DFT results

[r2SCAN] MoPd12Ga3 in P4/mmm: magnetization = 0.026 T, spin polarization P at the Fermi energy = 14 %
[r²SCAN+rVV10] Rb3TlCe3S8 in R-3m: magnetization = 0.048 T, spin polarization P at the Fermi energy = 95 %
[r²SCAN+rVV10] C5H9N2O8Yb in C222_1: magnetization = 0.047 T
[r2SCAN] Sr2PdScO6 in P2_1/c: magnetization = 0.092 T, spin polarization P at the Fermi energy = -94 %